DFT results

Sc3Zr2Bi3 (P63/mcm), (0001) surface by DFT (r2SCAN) (remark: on (0001), C next to Zr, H to Sc and Zr) => r2SCAN energy of CH$_4$ fragments coadsorbed on neighboring sites -1.01 eV
NaLiPt$_4$Al$_8$ (R-3m) by DFT (r2SCAN) => volume per atom 17.3 Å^3/atom